When cubic (NH<sub>4</sub>)<sub>2</sub>TcCl<sub>6</sub> (Fm-3m) is calculated with r2SCAN+rVV10, the magnetization M is 0.0 Bohr magnetons per atom.
When NiRuPt2 (I4/mmm) is calculated with r²SCAN, the magnetization M is 0.0 Bohr magnetons per atom.